Simulation summary

| Formula | Functional | Remark | Standard deviation over sites of the transition level (+2/0) [eV] | Standard deviation over sites of the transition level (+2/0, after any downhill hop at each charge) [eV] | Standard deviation over sites of the transition level (+2/0, with both charges kept at one site) [eV] |
|---|---|---|---|---|---|
| vacant O site in amorphous InGaZnO4 (270 K/ps quench) | hybrid DFT (HSE06) | a learned potential made the glass; not checked against measurements; the RPA puts such levels lower in energy; some of its traps are shallow in r2SCAN, and may ionise in a larger cell | 0.37 | 0.36 | 0.32 |